r2SCAN run on amorphous InGaZnO4, O atom (bonded to 1 In, 1 Ga and 1 Zn at 1.85 to 2.12 Å), melt-quench model no. 3, without defects (remark: such values missed their lab check; a learned potential made the glass) finished: NQCC C_Q for ¹⁷O = 5.02 MHz, η (EFG) = 0.53
PBE0-D3(BJ)//ωB97X-D3(BJ) run on the gas-phase dissociative electron attachment e⁻ + GeCl2Br2 → GeClBr2⁻ + Cl (remark: not checked against measurements) finished: thermochemical threshold at 0 K = -0.12 eV
r²SCAN+rVV10 run on single Ta atom on freestanding GaSe monolayer with one Se vacancy in the top Se layer, adatom arriving from the upper side, at its relaxed position, 63-atom periodic layer finished: HOMO energy relative to the vacuum level on the atom's side = -5.36 eV, energy of the lowest unoccupied state referenced to the atom-side vacuum level = -4.06 eV
binary-encounter-Bethe (BEB) theory on Hartree-Fock orbitals with an ωB97M-V threshold run on gaseous PtI2, name: platinum diiodide (remark: not checked against measurements; its ionization threshold is unsure; Hartree-Fock's electronic state may differ from DFT's) finished: k_iz (Maxwellian, T_e = 2 eV) = 8.5e-16 m³/s, k_iz (Maxwellian, T_e = 3 eV) = 5.8e-15 m³/s, k_iz (Maxwellian, T_e = 5 eV) = 3.2e-14 m³/s, k_iz (Maxwellian, T_e = 10 eV) = 1.4e-13 m³/s
HSE06 (relaxed in HSE06) run on interstitial O in amorphous In-Ga-Zn oxide (In:Ga:Zn = 3:1:2), at a site where it rests at charge 0 as a peroxide ion, with O bonded to In at 2.12 Å, In at 2.20 Å, and O bonded to Zn at 2.03 Å, In at 2.19 Å, In at 2.27 Å, Fermi level at the conduction band minimum, against ½O2 (remark: a learned potential made the glass; not checked against measurements, and a related check on crystals missed; one site in one model) finished: defect formation energy E^f[X^q] for q = 0 = 1.08 eV, defect formation energy E^f[X^q] for q = -1 = 0.37 eV, defect formation energy E^f[X^q] for q = -2 = -0.50 eV
transition-state theory on HSE06-D3(BJ)//r²SCAN+rVV10 run on HfF4(100), ligand transfer F* + Hacac → acac* + HF, which hands acac to a top Hf atom (originally bonded to 6 F), cell area 1.52 nm² (remark: r2SCAN+rVV10 missed its lab check on barriers; the products lie above the transition state) finished: log10 of the kinetic constant in s⁻¹ for the adsorbed molecule passing over the barrier at 150 °C = 6.3, log10 of the kinetic constant in s⁻¹ for the adsorbed molecule passing over the barrier at 250 °C = 7.5, log10 of the kinetic constant in s⁻¹ for the adsorbed molecule passing over the barrier at 350 °C = 8.4
r2SCAN run on an O vacancy near the interface of monoclinic HfO2(001) on amorphous SiO2, 0.6 Å into the amorphous SiO2 from interface 1, total charge +1, reaction: H in the O vacancy → the vacancy + H on a nearby anion (remark: one path at one site in one model; only H's modes are counted, with one too many at the saddle; not checked against measurements) finished: change in forward barrier height due to zero-point energy, for hydrogen = -0.053 eV, zero-point energy of the transition state minus that of the reactant state, with deuterium = -0.038 eV, change in reverse barrier height due to zero-point energy, H case = -0.121 eV, zero-point energy correction to the reverse barrier for deuterium = -0.086 eV, zero-point energy of the products minus that of the reactants, with hydrogen = 0.068 eV, change in reaction energy due to zero-point energy, deuterated = 0.048 eV
HSE06 run on hexagonal La2O3 (space group P-3m1), Co on La's site, in its lowest form at each charge (remark: not checked against measurements) finished: trap level E_t − E_v (1−/2−) = 4.20 eV, dε(-1/-2)/dP, referenced to the VBM = 43 meV/GPa, pressure coefficient of the depth of the (-1/-2) charge transition level below the conduction band edge = -37 meV/GPa
HSE06 on r²SCAN geometries run on R3m InGaZnO4 with 25% of the Zn atoms replaced by Al (3.1×10²¹ cm⁻³), periodically doped crystal, Ga and Zn segregated by layer, neutral dopants, cell held at the pristine r2SCAN size and shape, no spin-orbit interaction (remark: this method missed its lab check) finished: calculated band gap change of the undoped host at the same electron concentration in a jellium background = -0.244 eV, increase in the absorption threshold energy on adding the same number of electrons to the undoped host in jellium = 1.878 eV, electron optical effective mass (undoped host, same electron concentration, jellium background) = 0.610 m₀, bare free-carrier plasmon energy of the impurity-free host with the same number of added electrons in jellium = 2.63 eV
HSE06 run on anatase titanium(IV) oxide, Mn_{i} (remark: a lower state may be missing; this method missed its lab check on levels) finished: emission FWHM at 300 K for electron capture in charge state +4 = 0.81 eV
HSE06 ΔSCF on r²SCAN+rVV10 geometries run on α-cristobalite SiO2(101) surface with 4.9 single silanol groups per nm², C atom (in C6H17HfN2Se; bonded to 3 H and C; one of 2 alike) of the adsorbed product of the step O-Hf(NEtMe)3* + H2Se → O-Hf(NEtMe)2(SeH)* + HNEtMe (earlier: Hf(NEtMe)4 binds at O-H and loses NEtMe as HNEtMe), surface coverage 0.61 nm⁻² (remark: its lab check passed, but had no case like this; the product may have lower forms) finished: C 1s XPS binding energy referred to the vacuum level of the surface before adsorption and calibrated to a single measured peak = 289.69 eV
harmonic transition-state theory on rev-vdW-DF2 run on reaction Sc(Me-amd)Cp2* + H* → Sc(Me-amd)(Cp)* + CpH* on Al/Sc-terminated Al3Sc(111), Me-amd: N,N'-dimethylacetamidinate (remark: this method missed its lab check on barriers; the path may rise further; only an estimate, as no saddle converged) finished: lg(k_f/s⁻¹) at 200 °C, site-normalised, unit coverages = -1.2, lg(k_f/s⁻¹) at 300 °C, site-normalised, unit coverages = 1.4, lg(k_f/s⁻¹) at 400 °C, site-normalised, unit coverages = 3.2, 300 °C reverse rate constant per site at unit coverages, log10(k/s⁻¹) = 0.4
LAK on r²SCAN geometries run on amorphous In-Ga-Zn oxide (In:Ga:Zn = 1:3:2), O atom (bonded to 1 In, 1 Ga and 2 Zn; 3.30 Å from the defect) at interstitial H (charge -1; as a hydroxyl; nearest metals Ga at 2.4 Å, Ga at 2.5 Å, Zn at 2.6 Å, Zn at 2.7 Å and In at 2.8 Å) (remark: such values missed their lab check; a learned potential made the glass; metals trap two of the electrons, and in HSE06 such forms are almost never as stable as charge +1) finished: NQCC C_Q for ¹⁷O = -2.02 MHz
HSE06 run on substitutional N on the O site in amorphous In-Zn-O (In:Zn = 2:1), O site, original bond lengths 1.98 Å (Zn) and 2.12, 2.12, 2.59 Å (In), Fermi energy at the CBM, relative to ½N2 and ½O2 (remark: a learned potential made the glass; not checked against measurements, and a related check on crystals missed; a single hole may be bound too weakly; one site in one model) finished: defect formation energy E^f[X^q] for q = 0 = 4.85 eV
PBEsol run on SrTiO3 with the perovskite structure, (001) film clamped to the lattice of BaSnO3, space group Ima2 (remark: not checked against measurements) finished: ω_min of the optical phonons at Γ (20-atom cell, nonanalytic term excluded) = 58 cm-1, maximum optical phonon frequency at Γ (20-atom cell, LO–TO splitting neglected) = 795 cm-1
r²SCAN-D4//rev-vdW-DF2 run on sublimation Ga2(C8H18As)2(Et)4(s) → Ga2(C8H18As)2(Et)4(g) (C8H18As has SMILES CC(C)(C)[As-]C(C)(C)C), molecular solid, space group: P2/c, formula units per primitive cell: 2, packing: hypothetical, from the In analog (remark: the same calculation in rev-vdW-DF2 missed its lab check on differences between like compounds) finished: vibrationless sublimation energy Δ_subE at 0 K = 135.3 kJ mol⁻¹, enthalpy of sublimation at 298 K = 132.4 kJ mol⁻¹, change in D4 dispersion energy on sublimation (static, gas minus crystal) = 100.6 kJ mol⁻¹
ωB97M-V/C-PCM//B3LYP-D4 run on Si-Ge bond-breaking step in wet etching of SiGe (modeled by the SiF3-GeH3 cluster) by liquid water, +3 explicit H2O, pure H2O, associative (remark: this method missed its lab check) finished: ΔG(separated reactants → reactant complex) at 25 °C = 22.0 kJ mol⁻¹, Gibbs free energy difference ΔG at 25 °C of transition state 1 (Si-O formation accompanied by H transfer) with respect to the sum of the isolated reactants = 52.1 kJ mol⁻¹, relative Gibbs energy of the intermediate adduct (25 °C, separated reactants taken as zero) = 26.7 kJ mol⁻¹, free energy of the second transition state (Si–Ge bond breaking and 2 hydrogen transfers) with respect to the isolated reactants at 25 °C = 86.2 kJ mol⁻¹, Gibbs energy ΔG of the post-reactive complex relative to the reactants at infinite separation (25 °C) = -58.0 kJ mol⁻¹
r2SCAN run on t-HfO2:Y (P42/nmc) with 6.25% Y on the cation sublattice and 1.56% charge-compensating V_O on the O sublattice, epitaxially strained to the (001) plane of the polar phase at 0% biaxial strain, in its own lowest-energy orientation, single Hf30Y2O63 SQS (remark: not checked against measurements; the tetragonal cell is distorted, and is tetragonal only on average) finished: calculated band gap (counting any defect levels) = 4.92 eV
one-shot HSE06 on r²SCAN+rVV10 orbitals and geometries run on slab model of the orthorhombic Pca21 Hf0.5Zr0.5O2 (101) surface (free-standing, 8 cation layers), P_s along c, interleaved Hf and Zr atomic layers, double-sided H2O adsorption, 5 per side per 37 Å² cell (remark: this method missed its lab check; some molecules are loosely bound and turn easily; sensitive to the arrangement of H; the k-mesh can miss a band edge) finished: ionisation energy from the bulk band edge (polarisation's positive face) = 5.37 eV, ionization energy from the bulk VBM at the negative polar surface = 9.09 eV
PBEsol on HSE06 geometries run on SiO2 on the polar faces of 4H-SiC, O dangling bond (backed by one Si) (charge -1; 3.4 Å into the amorphous SiO2 from the interface at the Si face (0001) of 4H-SiC; nearest its centre are O at 0.0 Å, Si at 1.5 Å and O at 2.7 Å) in a stack (remark: atoms' shifts narrowly missed their lab check; one small model of the interface) finished: defect-induced initial-state ΔE_B(O 1s) for one atom at a distance of 3.1 Å from the defect center = -0.74 eV, defect-induced initial-state ΔE_B(Si 2p) for one atom at a distance of 3.1 Å from the defect center = -0.59 eV, defect-induced initial-state ΔE_B(O 1s) for one atom at a distance of 3.3 Å from the defect center = -0.67 eV, defect-induced initial-state ΔE_B(O 1s) for one atom at a distance of 3.4 Å from the defect center = -0.53 eV, defect-induced initial-state ΔE_B(Si 2p) for one atom at a distance of 3.5 Å from the defect center = -0.90 eV, defect-induced initial-state ΔE_B(O 1s) for one atom at a distance of 3.6 Å from the defect center = -0.72 eV
PBEsol ΔSCF on r²SCAN+rVV10 geometries run on pristine Ir(111), N atom (bonded to 2 C, and to Ir of the surface) of intact adsorbed pyridine, surface coverage 0.98 nm⁻² (remark: not checked against measurements) finished: core-level N 1s binding-energy shift (relative to N bonded to 2 C in gaseous pyridine, after adding the adsorbate-free surface's work function) = -1.13 eV
r²SCAN+rVV10 run on mono-H-terminated Si(111), one H per top-layer Si, etch step (*Si)GeI3 + HF(g) → *SiH + GeI3F(g) (HF breaking the last Ge-Si back bond), cell area 1.15 nm² (remark: this method missed its lab check on barriers) finished: energy barrier from the adsorbed state = 2.30 eV, transition-state energy relative to the separated reactants = 2.03 eV, reverse barrier from the adsorbed products = 2.18 eV
PBEsol (partly with r²SCAN force constants) + T-matrix and Boltzmann transport run on corundum (aluminium oxide), oxygen vacancies, charge +2, defect conc. 1E20 cm-3, w/o free-carrier scattering (remark: the same calculation in r2SCAN missed its lab check on dopants that give free carriers; the defect's scattering is probably a little low; a lower structure may have been missed; this charge state may not be the stable one) finished: phonon thermal conductivity normal to the c-axis at 300 K = 30.1 W m-1 K-1, κ_ph(300 K) along c = 30.2 W m-1 K-1
r²SCAN + T-matrix and Boltzmann transport run on ZB indium monophosphide, Na_{In}, charge state -2, free-carrier scattering neglected, defect concentration 1 × 10²⁰ cm⁻³, T = 300 K, RTA (remark: this method missed its lab check on dopants that give free carriers; the defect's scattering is probably a little low) finished: cut-off frequency below which phonon modes account for 50% of the lattice heat conduction = 0.89 THz, phonon mean free path ℓ at which the normalised accumulated κ is 50% = 450 nm
harmonic transition-state theory on r²SCAN+rVV10//rev-vdW-DF2 run on the reaction H2O* + I* → HI* + OH* on Si-terminated tetragonal MoSi2(112) (remark: the same calculation in rev-vdW-DF2 missed its lab check on barriers) finished: lg(k_f/s⁻¹) at 200 °C, site-normalised, unit coverages = 9.1, lg(k_f/s⁻¹) at 300 °C, site-normalised, unit coverages = 9.6, lg(k_f/s⁻¹) at 400 °C, site-normalised, unit coverages = 10.0, 300 °C reverse rate constant per site at unit coverages, log10(k/s⁻¹) = 12.3
optB88-vdW//rev-vdW-DF2 run on the reaction CHCHCHCCO* → CHCHCH* + CCO* on Cu(111) (remark: not checked against measurements) finished: surface reaction energy ΔE, each adsorbate in its own cell = 0.25 eV
r2SCAN run on near-interface oxygen vacancy in the Al2O3/As-terminated In0.5Ga0.5As(001) stack, 1.0 Å into the amorphous Al2O3 from interface 1, the upper As-terminated (001) face of In0.5Ga0.5As against Al2O3, total charge +2, reaction: among the atoms of H in the O vacancy + H on a nearby anion, a step that breaks As-In, As-H, Al-H and Al-H and forms As-As, Al-O, O-Al, Al-O and H-H (remark: one path at one site in one model; a more direct path may be much lower; may include a change elsewhere in the stack; only H's modes are counted; not checked against measurements) finished: change in forward barrier height due to zero-point energy, for hydrogen = -0.023 eV, zero-point energy of the transition state minus that of the reactant state, with deuterium = -0.016 eV, change in reverse barrier height due to zero-point energy, H case = -0.019 eV, zero-point energy correction to the reverse barrier for deuterium = -0.013 eV, zero-point energy of the products minus that of the reactants, with hydrogen = -0.005 eV, change in reaction energy due to zero-point energy, deuterated = -0.003 eV
r²SCAN-D4//PBE0-D3(BJ) run on gas-phase reaction Zn(OH)2 → Zn(OH) + OH (remark: not checked against measurements) finished: bond strength as the dissociation enthalpy at T = 298 K = 399.8 kJ mol⁻¹
scalar-relativistic PBE0 run on system of two uncharged Tl atoms in free space, lowest-energy state found, classical scattering from the repulsive branch, as a function of c.m. collision energy (remark: not checked against measurements) finished: σ_MT(E = 100 eV) = 6.32 Å², σ_MT(E = 300 eV) = 4.22 Å², σ_MT(E = 1000 eV) = 2.48 Å², σ_MT(E = 3000 eV) = 1.43 Å²
r²SCAN-D4//ωB97X-D3(BJ) run on bond scission in a free MoBr2(CO)2 molecule to form MoBr2(CO) and CO (remark: not checked against measurements) finished: bond dissociation energy at 0 K = 2.15 eV
transition-state theory on optB88-vdW//r²SCAN+rVV10 run on bare W(110), reaction HfCl4 → HfCl3* + Cl* at a full inhibitor layer of HCOOH (bound by HCOOH → CHO2* + ½ H2; 7.4 per nm²), 1.48 nm² cell, gas at 10 Pa (remark: not checked against measurements; the inhibitors move aside, over an unknown barrier; the product can fall back, so it assumes a further step that takes 1 s; with estimated vibrations) finished: base-10 logarithm of the per-site net rate in s⁻¹ at 150 °C, assuming no competing reactions = -7.0, base-10 logarithm of the per-site net rate in s⁻¹ at 250 °C, assuming no competing reactions = -5.7, base-10 logarithm of the per-site net rate in s⁻¹ at 350 °C, assuming no competing reactions = -6.5
RPBE ΔSCF on r²SCAN+rVV10 geometries run on gaseous (dimethylamino)trimethylsilane (SiMe3(NMe2)), C atom (bonded to 3 H and N; one of 2 alike), isolated gas-phase molecule finished: C 1s core-electron binding energy (CEBE) relative to vacuum after calibration to a single measured line = 291.08 eV, C 1s binding energy shift relative to C bonded to 4 H in gas-phase CH4 = 0.24 eV